{"formula": "LaBr2", "sg": "R3m", "case": "+2.4% biaxial strain in the (0001) plane, other dimensions held", "xc": "DFT (LDA)", "remark": "doubtful: the average over energy may be far from the value at the Fermi level itself, and can even change the other way", "DOS within ~0.2 eV of EF [states/eV per atom]": 1.546}
{"formula": "ε1-Cu3Ge", "sg": "Pmmn", "xc": "vdW-DF-cx", "DOS within ~0.2 eV of EF [states/eV per atom]": 0.280}
{"formula": "HfZrPtTe6", "sg": "P3m1, no. 156", "xc": "DFT (LDA)", "DOS within ~0.2 eV of EF [states/eV per atom]": 0.318}
{"formula": "Pb2GeSn", "sg": "Pmm2, no. 25", "case": "under 1.5 GPa pressure", "xc": "DFT-r2SCAN", "DOS within ~0.2 eV of EF [states/eV per atom]": 0.207}